## beta-HgB₄O₇
r2SCAN results
bulk modulus B: 144 GPa

## orthorhombic Pd₃Mg₂Sc₃ in Immm
r2SCAN results
unscreened free-electron (Drude) plasma energy: 4.87 eV
minimum principal-axis bare plasma energy ħω_p,min: 4.37 eV
energy of the lowest-lying plasmon: 11.03 eV
plasmonic figure of merit −ε′/ε″ at 633 nm: 0.96
solar absorptivity of the opaque material: 35 %
T_vis of a 10 nm film: 49 %

## orthorhombic GaCa₂SbSe₅ in Cmc2₁
HSE06 results
calculated min. direct gap: 1.85 eV
calculated E_g (with SOC): 1.39 eV
calculated smallest direct gap including spin–orbit coupling (SOC): 1.81 eV

## monoclinic RuCaCl₆ in C2/m
r²SCAN+rVV10 results
ΔE to next VB (same spin): 0.52 eV

## Ca2AuN in Cmcm
r2SCAN results
average QTAIM charge of Ca: 1.41 e
average QTAIM charge of Au: -0.86 e
average QTAIM charge of N: -1.95 e

## tetragonal WInMnO₆ in P4₂nm
r²SCAN+U results
pressure derivative of the band gap: -13.4 meV/GPa
calculated volumetric deformation potential of the energy gap: 2.44 eV
calculated V(∂E_g^dir/∂V): 2.44 eV
volume dependence of the magnetic moment, ∂ln m/∂ln V: 0.30
bulk modulus of elasticity: 182 GPa

## orthorhombic InAsS₃ in Cmc2₁
r²SCAN+rVV10 results
electron effective mass along the a axis: 0.17 m₀
conduction-band effective mass along b: 1.1 m₀
c-axis electron effective mass: 1.8 m₀

## orthorhombic GaNaH₄ in Cmcm
r2SCAN results
elastic modulus c44: 10.2 GPa
elastic modulus c55: 3.1 GPa
elastic modulus c66: 8.9 GPa

## Y2Pt3AuGe4 in P-4m2
r2SCAN results
plasma frequency: 5.20 eV
√⟨v_F²⟩: 6.98 ×10⁵ m/s
interconnect figure of merit ρλ: 13.3 ×10⁻¹⁶ Ω m²
plasma frequency along the direction where it is lowest: 4.27 eV
largest principal plasma frequency: 5.61 eV
ρλ product along the best axis: 11.4 ×10⁻¹⁶ Ω m²

## cubic Ru₂NbSc in Fm3̄m
r2SCAN results
plasma frequency: 2.83 eV
√⟨v_F²⟩: 6.35 ×10⁵ m/s
interconnect figure of merit ρλ: 40.4 ×10⁻¹⁶ Ω m²

## monoclinic CuSe₃O₉ in Cc
r²SCAN+U results
minimum Se–O interatomic distance: 1.60 angstrom
minimum Cu–O interatomic distance: 1.92 angstrom

## hexagonal GaMnLa₃Se₇ in P6₃
r²SCAN+rVV10 results
largest sphere-integrated spin magnetic moment: 4.32 μB
mean spin-splitting energy over the uppermost 1 eV of the occupied bands: 0.025 eV
mean spin-splitting energy over the first 1 eV of the unoccupied bands: 0.007 eV
ΔE (lowest non-altermagnetic order minus lowest altermagnetic order): 0.1 meV per magnetic atom